DFT results

Sn2OS [P-4m2], on the lattice of Pb2OS by rev-vdW-DF2 => average distance from each atom to its closest neighbor 2.595 Å, mean distance between the tin site and the 4 closest atoms 2.595 Å